First-principles data

Compound; System; Theory; Remark; Result
one additional B atom incorporated in an amorphous TiN matrix; single supercell, highest saddle of the minimax percolating path, d(N) = 1.37 Å, d(Ti) = 2.05, 2.07, 2.14 Å, ZPE-uncorrected; RPBE on rescaled r²SCAN geometries; "not checked against measurements; for H in metallic glasses such barriers are mostly above the measured ones; a learned potential made the glass"; "E_perm per atom vs. α-rhombohedral B 2.46 eV; diffusivity activation energy (E_a) 2.67 eV"
one additional N atom incorporated in an amorphous TaC matrix; averaged over cells, excluding ZPE; r2SCAN; "not checked against measurements; a cell of the glass isn't fully settled; the settled glass's own saddles weren't calculated, which makes the barrier unsure; the chain of hops may not join up in DFT; an unconverged hop may be higher; for H in metallic glasses such barriers are mostly above the measured ones; a learned potential made the glass"; overall activation barrier per atom for permeation from N2 in the gas phase 1.88 eV
one additional C atom incorporated in an amorphous Ru72B28 matrix; in one cell, at the highest saddle of the easiest endless path, with nearby atoms Ru 1.89, Ru 1.90, Ru 2.05, Ru 2.13, Ru 2.31 Å away, without zero-point energy; r2SCAN; "not checked against measurements; for H in metallic glasses such barriers are mostly above the measured ones; a learned potential made the glass"; "permeation activation energy per atom relative to diamond 1.96 eV; diffusivity activation energy (E_a) 1.67 eV"
one additional B atom incorporated in an amorphous Ta4N5 matrix; in one cell, at the highest saddle of the easiest endless path, with nearby atoms N 1.44, N 1.55, Ta 2.41, Ta 2.47, Ta 2.71 Å away, without zero-point energy; RPBE on rescaled r²SCAN geometries; "not checked against measurements; for H in metallic glasses such barriers are mostly above the measured ones; a learned potential made the glass"; E_perm per atom vs. α-rhombohedral B 2.09 eV
one additional N atom incorporated in an amorphous Ru80P20 matrix; averaged over cells, excluding ZPE; r2SCAN; "not checked against measurements; for H in metallic glasses such barriers are mostly above the measured ones; a learned potential made the glass"; "overall activation barrier per atom for permeation from N2 in the gas phase 1.75 eV; diffusivity activation energy (E_a) 1.33 eV"
an extra N atom in amorphous Ta4N; in one cell, at the highest saddle of the easiest endless path, with nearby atoms Ta 2.02, Ta 2.12, Ta 2.15, Ta 2.33, Ta 2.33 Å away, without zero-point energy; PBEsol on rescaled r²SCAN geometries; "not checked against measurements; exchange with the host's own atoms wasn't searched, and may be easier; for H in metallic glasses such barriers are mostly above the measured ones; a learned potential made the glass"; "overall activation barrier per atom for permeation from N2 in the gas phase -0.92 eV; diffusivity activation energy (E_a) 2.10 eV"
one additional He atom incorporated in an amorphous Ta2N matrix; averaged over cells, excluding ZPE; PBEsol on rescaled r²SCAN geometries; "not checked against measurements; a cell of the glass isn't fully settled; the settled glass's own saddles weren't calculated, which makes the barrier unsure; one hop may have a higher saddle; for H in metallic glasses such barriers are mostly above the measured ones; a learned potential made the glass"; permeation barrier per He atom with respect to He gas 3.91 eV
one additional C atom incorporated in an amorphous Ru70Ta30 matrix; in one cell, at the highest saddle of the easiest endless path, with nearby atoms Ru 1.92, Ru 2.03, Ta 2.07, Ta 2.17 Å away, without zero-point energy; PBEsol on rescaled r²SCAN geometries; "not checked against measurements; for H in metallic glasses such barriers are mostly above the measured ones; a learned potential made the glass"; "permeation activation energy per atom relative to diamond 1.17 eV; diffusivity activation energy (E_a) 1.50 eV"
one additional C atom incorporated in an amorphous Ta50Si20N30 matrix; averaged over cells, excluding ZPE; r2SCAN; "not checked against measurements; a cell of the glass isn't fully settled; the settled glass's own saddles weren't calculated, which makes the barrier unsure; for H in metallic glasses such barriers are mostly above the measured ones; a learned potential made the glass"; permeation activation energy per atom relative to diamond 2.16 eV
one additional H atom incorporated in an amorphous W36Si14N50 matrix; in one cell, at the highest saddle of the easiest endless path, with nearby atoms N 1.26, W 1.84, N 2.20 Å away, without zero-point energy; r2SCAN; "not checked against measurements; for H in metallic glasses such barriers are mostly above the measured ones; a learned potential made the glass"; "overall activation barrier per atom for permeation from H2 in the gas phase 1.20 eV; diffusivity activation energy (E_a) 1.67 eV"
an extra Br atom in amorphous TaN; in one cell, at the highest saddle of the easiest endless path, with nearby atoms Ta 2.48, N 2.55, Ta 2.56, Ta 2.68, Ta 2.77, Ta 2.79, Ta 2.79, Ta 3.07 Å away, without zero-point energy; r2SCAN; "not checked against measurements; a cell of the glass isn't fully settled; the settled glass's own saddles weren't calculated, which makes the barrier unsure; for H in metallic glasses such barriers are mostly above the measured ones; a learned potential made the glass"; overall activation barrier per atom for permeation from Br2 in the gas phase 5.20 eV
one additional F atom incorporated in an amorphous Ta50N32O18 matrix; averaged over cells, excluding ZPE; PBEsol on rescaled r²SCAN geometries; "not checked against measurements; a cell of the glass isn't fully settled; the settled glass's own saddles weren't calculated, which makes the barrier unsure; for H in metallic glasses such barriers are mostly above the measured ones; a learned potential made the glass"; overall activation barrier per atom for permeation from F2 in the gas phase -1.11 eV